Crystal  Symmetry  System  Functional  Remark  Defect formation energy [eV]
LaSeCl  Pnma  neutral Cl interstitial, 24-atom cell, from the pure elements  HSE  doubtful: it includes the strain energy of another functional's geometry  2.17
Mn₂Cl₂BrI  #8  Mnᵢ⁰, 24-atom cell, chemical potentials of the pure elements  vdW-DF-cx  doubtful: it includes the strain energy of another functional's geometry  2.87
HfTiC₂  #129  V(Hf)⁰, 32-atom cell, chemical potentials of the pure elements  GGA-PBEsol  -  9.39
MgCu₆Si₂  #123  Mgᵢ⁰, 36-atom cell, chemical potentials of the pure elements  HSE  doubtful: it includes the strain energy of another functional's geometry  0.76
AgVF₆  #132  Vac(F)⁰ (site 2 of 2), 32-atom cell, chemical potentials of the pure elements  r²SCAN  -  2.73
Ca₂BiO₄  #227  V(Bi)⁰, 56-atom cell, chemical potentials of the pure elements  r²SCAN  doubtful  6.37
Ti4CuAl5  P3m1  neutral Al vacancy (site 5 of 5), 40-atom cell, from the pure elements  HSE  doubtful: it includes the strain energy of another functional's geometry  2.84
Pt5SSe8Te  P3m1  neutral Se-on-Pt antisite (site 1 of 5), 45-atom cell, from the pure elements  optB88-vdW  doubtful: it includes the strain energy of another functional's geometry  1.55